Computed values

Formula & Symmetry & System & Functional & Remark & Result \\
\hline
CsRbCd$_{2}$P$_{2}$ & P$\bar{3}$m1 & antimony at the phosphorus position, substituted fraction x = 1/8 & HSE06 & - & substitutional energy -0.08 eV \\
platinum disulfide (PtS$_{2}$) & - & freestanding sheet & revTPSS & - & IP 6.38 eV \\
Zr2Mo2C3 & R3m & (11-20) surface, 4.7 Å film & PBEsol & - & calculated band gap 0.00 eV \\
Sr$_{3}$Ca$_{3}$Sn$_{2}$Si & P$\bar{6}$2c & - & vdW-DF-C09 & doubtful: it includes the strain energy of another functional's geometry & heat of formation -0.70 eV/atom \\
Co$_{9}$B$_{2}$Si$_{4}$ & I$\bar{4}$2m & neutral cobalt-site vacancy (12-fold site), 30-atom simulation cell, with respect to the elemental phases & PBEsol & - & ΔE$_{f}$ 1.41 eV \\
iridium oxide (IrO$_{2}$) & P4$_{2}$/mnm & manganese at the iridium position, substituted fraction x = 1/8 & PBEsol+DMFT & - & maximum PM-phase persistent d-shell moment 2.955 Bohr magnetons; largest instantaneous d-electron local moment 3.154 Bohr magnetons \\
TaRuCu$_{2}$ & I4/mmm & nickel at the ruthenium position, substituted fraction x = 1/9 & r2SCAN & - & lattice parameter a 3.642 Å; lattice constant c 8.117 Å; average distance from the dopant site to its 12 nearest neighbors 2.661 Å; atomic volume change ΔΩ/Ω$_{0}$ -0.491 % \\
LaIrAl$_{6}$ & P4/mmm & - & r2SCAN & - & DOS within ~0.4 eV of E$_{F}$ 0.308 states/eV per atom \\